Calculated properties

According to PW6B95-D3(BJ) on a saddle from the learned potential OrbMol-v2, the gas-phase addition of CH₃OH to MoO₂F₂ to form Mo(OHCH₂O)(OH)F₂ (remark: not checked against measurements; DFT didn't confirm this saddle) has a singlet TS electronic energy with respect to the isolated reactants of 264.4 kJ mol⁻¹.
At the ωB97M-V//ωB97X-D3(BJ) level, gas-phase bond cleavage of the MoBr cation yielding Mo + Br⁺ (remark: not checked against measurements; includes a large, rough spin-orbit shift) shows a dissociation energy (T = 0 K) of 6.96 eV.
According to HSE06 + a hydrogenic model with r²SCAN's band mass, the Na interstitial (Naᵢ) in rutile germanium dioxide (remark: a lower state may be missing; the host's gap may be too narrow; this method missed its lab check) has a transition level ε(+1/0) measured from the VBM of 3.78 eV and a transition level ε(+1/0) measured down from the CBM of 0.02 eV.
According to ωB97M-V//ωB97X-D3(BJ), the CHF₂CF₂ + H⁺ + 2e⁻ channel in the electron ionization of gas-phase CHF₂CHF₂ (parent molecule: 1,1,2,2-tetrafluoroethane) has a thermochemical onset at 0 K of 17.83 eV.
At the transition-state theory on optB88-vdW//r²SCAN+rVV10 level, bis(cyclopentadienyl)ruthenium adsorbed on a full inhibitor layer of acetic acid (bound by AcOH → C2H3O2* + ½ H2; 5.6 per nm²) on clean TiN(100) (1.78 nm² surface unit cell, gas-phase pressure of 10 Pa) (remark: not checked against measurements; with estimated vibrations) shows a log10 of the equilibrium fractional coverage by the intact molecule at 250 °C, ignoring reactions of -7.2.
According to HSE06 hybrid DFT, an O vacancy near the interface of Hf0.5Zr0.5O2/SiO2 on Si(001) (2.8 Å into the amorphous Hf0.5Zr0.5O2 from interface 3, the second interface of SiO2 with Hf0.5Zr0.5O2, at a site bonded to 1 Hf + 3 Zr) (remark: one site in one model) has a net spin magnetic moment in charge state +1 of 1 μB, a shortest distance between neighbouring atoms across the vacancy, Hf-Zr, charge state +1 of 3.37 Å and a Hirshfeld spin moment of the Zr atom carrying the most spin, charge state +1 of 0.28 μB.
According to HSE06 on r²SCAN geometries, a Zn atom (bonded to 4 O; to 5 O without the defect; 1.88 Å from the defect) at an O vacancy (charge 0; the missing O was bonded to 2 In and 2 Zn; nearest metals Zn at 1.5 Å, Zn at 1.9 Å, In at 1.9 Å, In at 2.4 Å and Ga at 3.5 Å) in amorphous InGaZnO4 (cooled at 270 K/ps) (remark: such values missed their lab check; a learned potential made the glass) has a ⁶⁷Zn quadrupole coupling C_Q (eQV_zz/h) of 19.3 MHz.
At the PW6B95-D3(BJ)//ωB97X-D3(BJ) level, the gas-phase reaction MoO2Br2 + cyclo[CH2SiH2CH2SiH2] → MoO2(CH2SiH2CH2SiH2Br)Br (second reactant: a molecular model of a carbosilane ring of two Si; surface modeled: a low-k organosilicate) (remark: not checked against measurements; the new group bends back onto the metal, which a surface may not allow) shows a 298 K reaction enthalpy of -66.9 kJ mol⁻¹.
According to harmonic transition-state theory on RPBE//rev-vdW-DF2, *SiHI → *SiI + *H on Mo₃Si(110) (Si-terminated) has a decadic logarithm of the forward rate coefficient in s⁻¹ at 200 °C of 11.8, a decadic logarithm of the forward rate coefficient in s⁻¹ at 300 °C of 12.0 and a decadic logarithm of the forward rate coefficient in s⁻¹ at 400 °C of 12.2.
At the LAK ΔSCF on r²SCAN geometries level, a Zn atom (neighbours O at 1.95, 2.01, 2.07 and 2.13 Å; nearest metal Zn at 3.26 Å) in indium zinc oxide (amorphous, 5 In per 1 Zn) (quenched sample no. 1, free of defects) (remark: not checked against measurements; a learned potential made the glass) shows a Zn 2p core-level shift (CLS) from the mean Zn binding energy in the pristine film of 0.22 eV.
According to r²SCAN+rVV10, the reaction Ru(tmm)(CO)3 → Ru(tmm)(CO)2* + CO (Ru(tmm)(CO)3 = tricarbonyl(trimethylenemethane)ruthenium) at a full inhibitor layer of (dimethylamino)trimethylsilane (bound by SiMe3(NMe2) + H* → SiC3H9* + C2H7N; 2.7 per nm²), less one molecule per cell, on OH-terminated a-MoO₃ (4.1 OH/nm²) as a model for molybdenum native oxide (1.46 nm² supercell) (remark: not checked against measurements; from a constrained structure, not a true saddle; one patch of a glass that a learned potential made) has a TS energy relative to separated reactants of 1.05 eV and a shift of the transition-state energy by the inhibitor, inhibited less uninhibited surface, each at its best site of -0.10 eV.
At the B2GP-PLYP-D3(BJ)//ωB97X-D3(BJ) level, the gas-phase ion-pair formation e⁻ + MoCl2(OEt) → MoCl2⁻ + OEt⁺ (rearranged) + e⁻ (remark: not checked against measurements) shows a thermochemical onset at 0 K of 7.93 eV.
According to ωB97M(2)//PBE0-D3(BJ), the gas-phase reaction GaMe2(OiPr) + NH3 → GaMe(NH2)(OiPr) + CH4 (remark: not checked against measurements) has a ΔH_298K for the reaction of -51.9 kJ mol⁻¹.
According to RPBE//rev-vdW-DF2, the reaction Co(tmeda)Cl2* → Co(CH3N(CH2)CH2CH2N(CH3)CH3)Cl2* + H* on Al/Co-terminated CoAl(110) (tmeda: tetramethylethylenediamine) has a transition-state energy relative to the gas-phase reactant of 1.13 eV.
At the r2SCAN meta-GGA level, amorphous indium gallium oxide (1:5 In:Ga) with one O replaced by N (on a host O site, original nearest neighbours Ga (1.87 Å), Ga (1.94 Å) and In (2.16 Å)) (remark: a learned potential made the glass; not checked against measurements, and a related check on crystals missed; one site in one model) shows an energy of reaction of ½N₂ with the oxygen vacancy of charge 0 to give a filled site of charge -1 (Fermi level at the bottom of the conduction band, negative if energetically favourable) of -1.00 eV and an energy of reaction of ½N₂ with the oxygen vacancy of charge +2 to give a filled site of charge -1 (Fermi level at the bottom of the conduction band, negative if energetically favourable) of -1.43 eV.
At the HSE06 on r²SCAN geometries level, an O atom (bonded to 1 In and 2 Ga; 3.85 Å from the defect) at an O vacancy holding two H (charge +2; as one H on metal and a hydroxyl; the missing O was bonded to 1 In, 1 Ga and 1 Zn; nearest metals Ga at 1.8 Å, Zn at 2.1 Å, In at 2.1 Å, Ga at 3.0 Å and Zn at 3.6 Å) in non-crystalline In–Ga–Zn oxide with [In]:[Ga]:[Zn] = 2:1:1 (remark: such values missed their lab check; a learned potential made the glass; includes a lasting rearrangement of the glass) shows a C_Q (e²qQ/h) of ¹⁷O of 4.58 MHz.